Calculated properties

bare TiN(100), reaction [C5H4N]* + Mo(PhEt)2 → [C5H4N]Mo(PhEt)* + PhEt (Mo(PhEt)2 = bis(ethylbenzene)molybdenum) at a full inhibitor layer of pyridine (bound by pyridine → C5H4N* + ½ H2; 4.5 per nm²), less one molecule per cell,, 1.78 nm² cell, gas at 10 Pa; transition-state theory on r2SCAN+rVV10 (remark: not checked against measurements; from a constrained structure, not a true saddle; with estimated vibrations); log10(A / s⁻¹) for the reaction from the adsorbed state at 250 °C: 12.8; log10 of the first-order rate constant for reaction of the adsorbed species, in s⁻¹, at 250 °C: -11.1
bare Mo(110) slab, reaction InMe3 → InMe2* + Me* (InMe3 = trimethylindium) at a full inhibitor layer of aniline (bound by aniline → C6H6N* + ½ H2; 2.6 per nm²), 1.54 nm² cell, gas at 10 Pa; transition-state theory on r2SCAN+rVV10 (remark: not checked against measurements; an unconfirmed saddle; with estimated vibrations); log10(A / s⁻¹) for the reaction from the adsorbed state at 250 °C: 10.8; log10 of the first-order rate constant for reaction of the adsorbed species, in s⁻¹, at 250 °C: -6.4
amorphous SiO2 with 4.1 OH per nm², reaction pyrrole → NC4H4* + H* (by N-H scission, opening one of the surface's Si-O bonds), 1.45 nm² cell, gas at 10 Pa; transition-state theory on r2SCAN+rVV10 (remark: this method missed its lab check on sticking probabilities; one patch of a glass that a learned potential made; the adsorbed and transition states count from slightly different forms of the surface; the slab has a lower form; with estimated vibrations); log10(A / s⁻¹) for the reaction from the adsorbed state at 250 °C: 11.3; log10 of the first-order rate constant for reaction of the adsorbed species, in s⁻¹, at 250 °C: -8.4
bare Ru(0001) slab, reaction MoO2Cl2 → MoO2Cl2* (between the inhibitors) at a full inhibitor layer of (dimethylamino)trimethylsilane (bound by SiMe3(NMe2) → SiC5H14N* + ½ H2; 1.9 per nm²), 1.57 nm² cell, gas at 10 Pa; transition-state theory on r2SCAN+rVV10 (remark: not checked against measurements; a lower path may exist; from a constrained structure, not a true saddle; the inhibitors move aside, over an unknown barrier; the top may be a constrained point on the way into the layer; with estimated vibrations); log10(A / s⁻¹) for the reaction from the adsorbed state at 400 °C: 13.1; log10 of the first-order rate constant for reaction of the adsorbed species, in s⁻¹, at 400 °C: 8.3
bare W(110) slab, reaction Hf(OtBu)4 → Hf(OtBu)3* + OtBu* (Hf(OtBu)4 = tetrakis(tert-butoxo)hafnium) at a full inhibitor layer of butanal (bound by butanal → C4H7O* + ½ H2; 4.0 per nm²), 1.48 nm² cell, gas at 10 Pa; transition-state theory on r2SCAN+rVV10 (remark: not checked against measurements; from a constrained structure, not a true saddle; with estimated vibrations); log10(A / s⁻¹) for the reaction from the adsorbed state at 250 °C: 9.8; log10 of the first-order rate constant for reaction of the adsorbed species, in s⁻¹, at 250 °C: -41.4
a-Al₂O₃ (7.2 OH/nm²), reaction C4H12NSi* + H2 → C4H13NSi + H* at a full inhibitor layer of bis(dimethylamino)dimethylsilane (bound by SiMe2(NMe2)2 + H* → SiC4H12N* + C2H7N; 1.8 per nm²), 1.11 nm² cell, gas at 10 Pa; transition-state theory on r2SCAN+rVV10 (remark: this method missed its lab check on layers' densities and losses; one patch of a glass that a learned potential made; the slab has a lower form; with estimated vibrations); log10(A / s⁻¹) for the reaction from the adsorbed state at 250 °C: 13.2; log10 of the first-order rate constant for reaction of the adsorbed species, in s⁻¹, at 250 °C: -11.2
a-Si₃N₄ with 4.3 NH₂/nm² and 4.3 NH/nm², reaction Mo(NMe2)4 → MoC8H24N4* (in which the surface's N-Si bond parts; Mo(NMe2)4 = tetrakis(dimethylamido)molybdenum), 1.16 nm² cell, gas at 10 Pa; transition-state theory on r2SCAN+rVV10 (remark: this method missed its lab check on sticking probabilities; a structure isn't fully relaxed; its edge-sharing tetrahedra may be unusually reactive; one patch of a glass that a learned potential made; the adsorbed and transition states count from slightly different forms of the surface; the slab has a lower form; with estimated vibrations); log10(A / s⁻¹) for the reaction from the adsorbed state at 250 °C: 11.9; log10 of the first-order rate constant for reaction of the adsorbed species, in s⁻¹, at 250 °C: -1.7
amorphous HfO2 with 6.7 OH per nm², carrying the product of O-H* + RuO4 → O-RuO3(OH)*, reaction RuO3(OH)* + H2 → RuHO2(OH)2*, 1.19 nm² cell, gas at 10 Pa; transition-state theory on r2SCAN+rVV10 (remark: not checked against measurements; its electronic state is in doubt; one patch of a glass that a learned potential made; other bonds change too; with estimated vibrations); log10(A / s⁻¹) for the reaction from the adsorbed state at 250 °C: 10.8; log10 of the first-order rate constant for reaction of the adsorbed species, in s⁻¹, at 250 °C: -6.3
bare Cu(111), reaction HfCp(NMe2)3 → Hf(C5H5)(NMe2)2* + NMe2* (HfCp(NMe2)3 = (cyclopentadienyl)tris(dimethylamido)hafnium) at a full inhibitor layer of 3-hexyne (bound by hexyne → C6H9* + ½ H2; 2.7 per nm²), 1.48 nm² cell, gas at 10 Pa; transition-state theory on r2SCAN+rVV10 (remark: not checked against measurements; from a constrained structure, not a true saddle; with estimated vibrations); log10(A / s⁻¹) for the reaction from the adsorbed state at 250 °C: 9.8; log10 of the first-order rate constant for reaction of the adsorbed species, in s⁻¹, at 250 °C: -19.7